Calculated properties

Compound; Functional; Nearest surface Al distance from adsorbate C [Å]; Nearest surface Al distance from adsorbate N [Å]; r_max(C–N), adsorbate-internal bonds [Å]
CH3N(CH2)CH3 adsorbed on Al-terminated D023-ZrAl3(110); rev-vdW-DF2; 2.05; 2.06; 1.51